[r2SCAN] La5IrGa2 (Pbam): C44 = 26.9 GPa, C55 = 23.1 GPa, C66 = 18.0 GPa
[r2SCAN+U] Cs4UGe8O20 (P21/c): electron occupation of the 4s subshell per germanium atom = 0.5, VBM-referenced center of mass of the occupied Ge 4s partial DOS = -9.60 eV, electron occupation of the 4p subshell per germanium atom = 1.0, VBM-referenced center of mass of the occupied Ge 4p partial DOS = -6.46 eV, electron occupation of the 2p subshell per oxygen atom = 5.0, VBM-referenced center of mass of the occupied O 2p partial DOS = -4.65 eV
[r2SCAN] Zr4FeN2 (Cmcm): partial DOS of Zr 4d states at E_F per eV and Zr atom = 0.43, partial DOS of Fe 3d states at E_F per eV and Fe atom = 0.71, partial DOS of N 2p states at E_F per eV and N atom = 0.073
[r2SCAN] Sr2DyCu2GaO7 (Ima2): AFM transition temperature T_N with 4f local moments omitted = 223 K, magnetic ordering temperature in the mean-field approximation with 4f moments omitted = 381 K, Weiss temperature neglecting the 4f magnetic moments = -325 K, magnon bandwidth = 440 meV, maximum magnon velocity = 140 km/s
[r2SCAN] CaRhGa2 (Cmcm): imaginary dielectric function ε_2 (interband only) at 3 eV = 9.2, imaginary dielectric function ε_2 (interband only) at 5 eV = 5.0
[r2SCAN] Sr4Ag3Ge (Pmm2): partial DOS of Sr 4d states at E_F per eV and Sr atom = 0.62, partial DOS of Ag 4d states at E_F per eV and Ag atom = 0.034, partial DOS of Ge 4s states at E_F per eV and Ge atom = 0.023, partial DOS of Ge 4p states at E_F per eV and Ge atom = 0.86
[r2SCAN] La2RhAuZn (P21/m): absorption cross section per unit volume of a small sphere in water from 400 to 700 nm = 17 μm²/μm³, absorption cross section per unit volume of a small sphere in water from 700 to 1350 nm = 6.1 μm²/μm³
[r2SCAN] Ca2Zn7 (R-3m): absorption cross section per unit volume of a small sphere in water from 400 to 700 nm = 17 μm²/μm³, absorption cross section per unit volume of a small sphere in water from 700 to 1350 nm = 3.8 μm²/μm³
[r2SCAN] HfRhIrGa (I-4m2): bulk modulus K = 221 GPa
[r2SCAN+rVV10] ditin trisulfide (Sn2S3) (P21/m): C44 = 30.7 GPa, C55 = 23.3 GPa, C66 = 20.1 GPa, C15 = 10.0 GPa, C25 = 10.4 GPa, C35 = 17.9 GPa
[r2SCAN] Sr3Pd4Sn7 (C2/m): average partial charge on strontium by Bader partitioning = 1.37 e, average partial charge on palladium by Bader partitioning = -0.91 e, average partial charge on tin by Bader partitioning = -0.07 e
[r2SCAN] Mg6Cu7 (R-3m): electron occupation of the 3d subshell per copper atom = 9.8, DOS-weighted average of E − E_F over occupied Cu 3d states = -3.07 eV
[r2SCAN] Co3Ni4Ir2 (C2/m): shortest Co–Co distance = 2.43 angstrom, d_NN(Co–Ir) = 2.50 angstrom, d_NN(Co–Ni) = 2.50 angstrom, shortest Ni–Ni distance = 2.52 angstrom
[r2SCAN + SOC] SrCu2O4 (I41/a): valence-band spin splitting Δ_v = 0.00 meV, linear-in-k valence-band spin-splitting parameter = 0.00 eV Å, spin-splitting energy ΔE (CB) = 0.00 meV, spin-splitting coefficient α for conduction electrons = 0.00 eV Å
[r2SCAN] Ca5AuGa2 (I4/mcm): reflectivity (450 nm) = 67 %, reflectivity (550 nm) = 63 %, reflectivity (633 nm) = 57 %, reflectivity (650 nm) = 57 %
[r2SCAN] ScAg7 (Fm-3m): C11 = 124 GPa, C12 = 84.9 GPa, C44 = 52.1 GPa
[r2SCAN] Fe3PtAs8 (P2/m): Fermi-level density of states = 0.18 per eV per atom
[r2SCAN shifted to the HSE06 gap] TmLuCu2O2Se2 (P4mm): real part of the refractive index at 589 nm with the electric field perpendicular to c = 2.85, refractive index n in the crystallographic c direction at λ = 589 nm = 2.70
[r2SCAN+U] MgCo3P8O24 (C2): cell volume per atom = 11.9 Å³/atom
[r2SCAN+rVV10] CoNbTe2 (P21/c): shear modulus = 19.0 GPa, Young's modulus E = 49.7 GPa, Poisson ratio = 0.30, mass per unit volume = 7.42 g/cm^3, incompressibility K = 35.3 GPa, universal anisotropic index = 6.8
[r2SCAN+rVV10] SbAsTe3 (Pnma): electron effective mass m* = 0.19 m₀
[r2SCAN] ordered Hf0.5Zr0.5Si (P21/m): absorption cross section per unit volume of a small sphere in water from 400 to 700 nm = 14 μm²/μm³, absorption cross section per unit volume of a small sphere in water from 700 to 1350 nm = 4.9 μm²/μm³
[r2SCAN] Sc4NiGa (C2/c): electron occupation of the 4p subshell per gallium atom = 2.9, DOS-weighted average of E − E_F over occupied Ga 4p states = -1.84 eV
[r2SCAN] BiNi9TeS8 (P4/mmm): Bader volume averaged over Bi sites = 21.4 Å^3, Bader volume averaged over Ni sites = 10.8 Å^3, Bader volume averaged over Te sites = 23.9 Å^3, Bader volume averaged over S sites = 18.0 Å^3